crystal & symmetry & experimental value & theory & remark & computed band gap [eV] \\
\hline
Pb2ZnWO6 & Fm-3m & - & DD-r²SCANH with spin-orbit coupling & - & 3.90 \\
monoclinic La$_{2}$Re$_{2}$Ga$_{2}$C & C2/m & - & DFT (r2SCAN) & - & 0.00 \\
BaB2O4 & C2/c & BaB2O4 (R3c): band gap 6.2 eV (direct) & hybrid DFT (HSE06) & - & 6.53 \\
trigonal SrGeTeO$_{6}$ & P312 & - & hybrid DFT (HSE06) & - & 5.13 \\
cubic Cs$_{2}$PbZnF$_{6}$ & Fm$\bar{3}$m & - & PBE0 & - & 6.48 \\
tetragonal ErS$_{2}$ & P4/nmm & - & DFT (PBEsol) & 4f levels left out & 0.00 \\
tetragonal K$_{4}$Ca$_{2}$Co$_{9}$Ni$_{4}$Sb & I4/mcm & - & DFT (r2SCAN) & - & 0.00 \\
Tl3NbO4 & R3m & - & hybrid DFT (HSE06) & - & 3.13 \\